Computed values

SnScF$_7$ [P2$_1$] by DFT-r2SCAN -> elastic constant (C11) 68.7 GPa, elastic constant (C12) 16.0 GPa, elastic constant (C13) 20.1 GPa, elastic constant (C22) 69.2 GPa, elastic constant (C23) 21.2 GPa, elastic constant (C33) 115 GPa
Rh$_5$Y$_2$As$_2$ [P4/mmm] by DFT-r2SCAN -> elastic constant (C11) 237 GPa, elastic constant (C12) 82.8 GPa, elastic constant (C13) 120 GPa, elastic constant (C33) 222 GPa, elastic constant (C44) 71.3 GPa, elastic constant (C66) 66.4 GPa
orthorhombic-I zirconium dioxide by DFT-r2SCAN -> elastic constant (C44) 70.7 GPa, elastic constant (C55) 130 GPa, elastic constant (C66) 99.3 GPa
CuNbO3 [C2/m] by DFT-r2SCAN -> elastic constant (C44) 19.3 GPa, elastic constant (C55) 45.9 GPa, elastic constant (C66) 11.6 GPa, elastic constant (C15) -27.0 GPa, elastic constant (C25) -13.6 GPa, elastic constant (C35) -67.7 GPa
Ta$_3$Y$_7$O$_{18}$ [P-1] by DFT-r2SCAN -> elastic constant (C44) 99.5 GPa, elastic constant (C55) 95.0 GPa, elastic constant (C66) 85.8 GPa, elastic constant (C14) -2.3 GPa, elastic constant (C15) -3.7 GPa, elastic constant (C16) 28.4 GPa
InTi$_3$O [Cmcm] by DFT-r2SCAN -> elastic constant (C11) 254 GPa, elastic constant (C12) 78.3 GPa, elastic constant (C13) 111 GPa, elastic constant (C22) 222 GPa, elastic constant (C23) 99.3 GPa, elastic constant (C33) 218 GPa
In$_3$Sc$_2$Ca [P4/mmm] by DFT-r2SCAN -> elastic constant (C11) 67.9 GPa, elastic constant (C12) 48.2 GPa, elastic constant (C13) 51.8 GPa, elastic constant (C33) 69.4 GPa, elastic constant (C44) 50.5 GPa, elastic constant (C66) 53.5 GPa
Cr$_5$V$_3$Ti$_4$ [Amm2] by DFT-r2SCAN -> elastic constant (C44) 37.9 GPa, elastic constant (C55) 35.2 GPa, elastic constant (C66) 29.1 GPa
ZnTbCsSe$_3$ [Cmcm] by r2SCAN+rVV10 -> elastic constant (C11) 71.2 GPa, elastic constant (C12) 16.4 GPa, elastic constant (C13) 11.8 GPa, elastic constant (C22) 38.1 GPa, elastic constant (C23) 12.1 GPa, elastic constant (C33) 88.3 GPa
Ru$_2$TiSc$_2$ [Cmmm] by DFT-r2SCAN (remark: elastically unstable) -> elastic constant (C44) -58.0 GPa, elastic constant (C55) 35.2 GPa, elastic constant (C66) 34.7 GPa
AuCu$_2$Mg$_8$ [C2/m] by DFT-r2SCAN -> elastic constant (C11) 78.2 GPa, elastic constant (C12) 28.9 GPa, elastic constant (C13) 37.3 GPa, elastic constant (C22) 101 GPa, elastic constant (C23) 44.4 GPa, elastic constant (C33) 102 GPa
Cu$_3$Mo$_2$O$_{10}$H$_2$ [P-1] by DFT-r2SCAN -> elastic constant (C45) -1.4 GPa, elastic constant (C46) 2.4 GPa, elastic constant (C56) 3.3 GPa
CuZr$_2$C [Cmcm] by DFT-r2SCAN -> elastic constant (C44) 40.3 GPa, elastic constant (C55) 87.3 GPa, elastic constant (C66) 3.4 GPa
Ga$_4$PtPdY$_2$ [Amm2] by DFT-r2SCAN -> elastic constant (C11) 158 GPa, elastic constant (C12) 105 GPa, elastic constant (C13) 55.8 GPa, elastic constant (C22) 198 GPa, elastic constant (C23) 76.0 GPa, elastic constant (C33) 193 GPa
C29H29NO8S2 [P1] by r2SCAN+rVV10 -> elastic constant (C24) 1.4 GPa, elastic constant (C25) 0.4 GPa, elastic constant (C26) -2.0 GPa, elastic constant (C34) -0.3 GPa, elastic constant (C35) 1.0 GPa, elastic constant (C36) 0.5 GPa
IrSc$_6$Sb$_2$ [P-62m] by DFT-r2SCAN -> elastic constant (C11) 128 GPa, elastic constant (C12) 75.0 GPa, elastic constant (C13) 57.0 GPa, elastic constant (C33) 119 GPa, elastic constant (C44) 55.2 GPa
Dy2Ni2Sn [P4/mbm] by DFT-r2SCAN -> elastic constant (C11) 143 GPa, elastic constant (C12) 65.8 GPa, elastic constant (C13) 79.0 GPa, elastic constant (C33) 120 GPa, elastic constant (C44) 47.3 GPa, elastic constant (C66) 42.8 GPa
V$_2$Se$_3$ [P2$_1$/m] by DFT-r2SCAN -> elastic constant (C11) 109 GPa, elastic constant (C12) 35.7 GPa, elastic constant (C13) 35.4 GPa, elastic constant (C22) 132 GPa, elastic constant (C23) 39.9 GPa, elastic constant (C33) 104 GPa
SnMgAg$_2$Te$_4$ [I-42m] by r2SCAN+rVV10 -> elastic constant (C11) 51.8 GPa, elastic constant (C12) 38.8 GPa, elastic constant (C13) 37.6 GPa, elastic constant (C33) 53.6 GPa, elastic constant (C44) 17.1 GPa, elastic constant (C66) 18.0 GPa
Zn$_8$Mg$_3$Y [R3m] by DFT-r2SCAN -> elastic constant (C11) 132 GPa, elastic constant (C12) 48.7 GPa, elastic constant (C13) 42.4 GPa, elastic constant (C33) 139 GPa, elastic constant (C44) 40.0 GPa, elastic constant (C14) -9.7 GPa
AlZnRh$_2$ [Pmma] by DFT-r2SCAN -> elastic constant (C11) 354 GPa, elastic constant (C12) 145 GPa, elastic constant (C13) 114 GPa, elastic constant (C22) 327 GPa, elastic constant (C23) 147 GPa, elastic constant (C33) 352 GPa
NiBaSi$_2$ [Pmmn] by DFT-r2SCAN -> elastic constant (C44) 45.6 GPa, elastic constant (C55) 5.3 GPa, elastic constant (C66) 65.4 GPa
TbAsS [Pnma] by DFT-r2SCAN -> elastic constant (C11) 173 GPa, elastic constant (C12) 39.5 GPa, elastic constant (C13) 41.8 GPa, elastic constant (C22) 186 GPa, elastic constant (C23) 59.8 GPa, elastic constant (C33) 168 GPa
MoO$_3$ (molybdenum(VI) oxide) [R3c] by DFT-r2SCAN -> elastic constant (C11) 69.3 GPa, elastic constant (C12) -11.6 GPa, elastic constant (C13) 21.6 GPa, elastic constant (C33) 153 GPa, elastic constant (C44) 15.0 GPa, elastic constant (C14) 11.3 GPa